Calculated properties

r2SCAN meta-GGA run on H at the (213̄1) twin boundary in hcp Ru, one solute atom per 0.93 nm² (remark: not checked against measurements; the host has moments that may be an artifact) finished: energy to move an interstitial solute from bulk Ru to the free surface, solute as found on cleavage (negative if bound) = -0.95 eV
r2SCAN meta-GGA run on B-segregated Ru(0001)/TaN(0001) coincidence interface, with TaN in the WC prototype and N-terminated, one solute atom per 1.01 nm², matched at 16:13 surface cells, rotated by 13.9°, TaN strained by 2.2% and 2.2% (remark: not checked against measurements; an idealized interface, with no sites tried inside the TaN; the fracture surfaces are metastable) finished: free-surface segregation energy from an interstitial site in bulk Ru (negative if bound), solute on the Ru fracture surface = -1.16 eV